{"formula": "saddle point for Si migration into the Nb(110) surface", "case": "1.6 Si/nm², most stable surface site ↔ most stable subsurface site at 2.15–4.3 Å depth", "xc": "rev-vdW-DF2", "remark": "the saddle leads to a state with a displaced host atom", "greatest distance moved by a host atom [Å]": 1.30, "strain energy in the host matrix [eV]": 5.08}
{"formula": "the transition state for diffusion of S into the Al-terminated Al3Ti(110) surface", "case": "1.4 S atoms/nm², between its most stable site on the surface and that 2.15 to 5 Å deep", "xc": "rev-vdW-DF2", "remark": "the saddle leads to a state with a displaced host atom", "greatest distance moved by a host atom [Å]": 0.83, "strain energy in the host matrix [eV]": 2.78}
{"formula": "F at a subsurface interstitial site of Sc-terminated ScSi(010)", "case": "axes c < a < b, the most weakly bound atom of an adsorbed layer of 10.3 F atoms/nm² (6 per cell), with the others left on the surface, most stable site up to 2.15 Å deep", "xc": "rev-vdW-DF2", "remark": "metastable, as a structure with another adatom moved lies lower", "max. host atom displacement (combined effect of all F in the cell) [Å]": 2.01, "elastic energy stored in the cell's host lattice by all its fluorine atoms [eV]": 6.67}
{"formula": "N at a subsurface interstitial site of Si-terminated ZrSi2(021)", "case": "axes c < a < b, the most weakly bound atom of an adsorbed layer of 9.8 N atoms/nm² (6 per cell), with the others left on the surface, most stable site up to 2.58 Å deep", "xc": "rev-vdW-DF2", "remark": "the layer reconstructs the surface, and other reconstructions may be lower; metastable, as a structure with one of the layer's atoms under the surface lies lower", "max. host atom displacement (combined effect of all N in the cell) [Å]": 1.24, "elastic energy stored in the cell's host lattice by all its nitrogen atoms [eV]": 4.85}
{"formula": "saddle point for F migration into the Ir(111) surface", "case": "the most weakly bound atom of an adsorbed layer of 5.2 F atoms/nm² (3 per cell), with the others left on the surface, between its most stable site on the surface and that 2.15 to 4.3 Å deep", "xc": "rev-vdW-DF2", "remark": "the saddle leads to a state with a displaced host atom; the saddle leads to a state with another adatom moved", "max. host atom displacement (combined effect of all F in the cell) [Å]": 0.86, "elastic energy stored in the cell's host lattice by all its fluorine atoms [eV]": 3.99}
{"formula": "interstitial carbon just below the Ni/Si-terminated (010) surface of NiSi", "case": "b<a<c axes, C at 1.7 atoms per nm², lowest-energy site in the 0–2.15 Å depth range", "xc": "rev-vdW-DF2", "remark": "a host atom moved far off its site", "greatest distance moved by a host atom [Å]": 1.47, "strain energy in the host matrix [eV]": 1.05}
{"formula": "saddle point for B migration into the Mo(100) surface", "case": "B areal density 1.3 × 10¹⁴ cm⁻², lowest-energy subsurface site no deeper than 2.15 Å ↔ lowest-energy site at 2.15–4.3 Å depth", "xc": "rev-vdW-DF2", "greatest distance moved by a host atom [Å]": 1.17, "strain energy in the host matrix [eV]": 3.29}
{"formula": "F(ads) on the Rh (111) facet", "case": "3 F* per cell, areal density 5.3 nm⁻², weakest-binding F at its minimum-energy site, other F* staying adsorbed", "xc": "rev-vdW-DF2", "max. host atom displacement (combined effect of all F in the cell) [Å]": 0.03, "elastic energy stored in the cell's host lattice by all its fluorine atoms [eV]": 0.07}
{"formula": "transition state for diffusion of F into the N-terminated ε-TaN(10-11) surface", "case": "F areal density 1.2 × 10¹⁴ cm⁻², lowest-energy subsurface site no deeper than 2.15 Å ↔ lowest-energy site at 2.15–4.3 Å depth", "xc": "rev-vdW-DF2", "remark": "the saddle leads to a state with a displaced host atom", "greatest distance moved by a host atom [Å]": 1.97, "strain energy in the host matrix [eV]": 3.06}
{"formula": "subsurface interstitial N under the Al-terminated γ-TiAl(110) surface", "case": "indices of the four-atom cell, 1.5 N atoms/nm², most stable site up to 2.15 Å deep", "xc": "rev-vdW-DF2", "greatest distance moved by a host atom [Å]": 0.12, "strain energy in the host matrix [eV]": 0.10}